Simulation summary

HSE06 run on AlN, antimony replacing nitrogen (SbN), charge +1, spin 1/2, about C3v symmetry, nucleus: N with 4 Al at 1.87 to 1.90 Å, 3.07 Å from the atom with the most spin, mean of 3 alike finished: principal component of A(¹⁴N) with the smallest absolute value = 9.12 MHz, nitrogen-14 hyperfine interaction tensor eigenvalue with the middle absolute value = 9.17 MHz, principal ¹⁴N hyperfine coupling constant of largest magnitude = 20.9 MHz, core-polarization contribution to the ¹⁴N isotropic hyperfine coupling constant = -3.71 MHz
HSE06 run on GaN, beryllium-magnesium pair (BeGa–MgGa), charge -1, spin 1/2, about C1 symmetry, nucleus: N with 1 Be at 1.83 Å and 3 Ga at 1.94 to 1.96 Å, 2.79 Å from the atom with the most spin finished: principal component of A(¹⁴N) with the smallest absolute value = 8.04 MHz, nitrogen-14 hyperfine interaction tensor eigenvalue with the middle absolute value = 8.11 MHz, principal ¹⁴N hyperfine coupling constant of largest magnitude = 24.6 MHz, core-polarization contribution to the ¹⁴N isotropic hyperfine coupling constant = -5.43 MHz
HSE06 run on sinoite (Si2N2O), nitrogen-nitrogen pair (NO–NO), charge +1, spin 1/2, about Cs symmetry, nucleus: N with 3 Si at 1.70 to 1.73 Å, 2.75 Å from the atom with the most spin, mean of 2 alike finished: principal component of A(¹⁴N) with the smallest absolute value = 1.70 MHz, nitrogen-14 hyperfine interaction tensor eigenvalue with the middle absolute value = 1.79 MHz, principal ¹⁴N hyperfine coupling constant of largest magnitude = 4.55 MHz, core-polarization contribution to the ¹⁴N isotropic hyperfine coupling constant = -0.71 MHz
HSE06 run on h-BN, aluminum-nitrogen pair (AlB–NB), at the measured lattice, charge +1, spin 1/2, about C1 symmetry, nucleus: N with 1 N at 1.38 Å and 2 B at 1.46 to 1.48 Å, 1.38 Å from the atom with the most spin finished: principal component of A(¹⁴N) with the smallest absolute value = -3.70 MHz, nitrogen-14 hyperfine interaction tensor eigenvalue with the middle absolute value = -3.94 MHz, principal ¹⁴N hyperfine coupling constant of largest magnitude = 14.3 MHz, core-polarization contribution to the ¹⁴N isotropic hyperfine coupling constant = -5.00 MHz